HISS gives a two-dimensional crystal of As1 O6 Sb1 U1 (under an in-plane biaxial strain of +2%) a calculated smallest direct gap of 4.599 eV.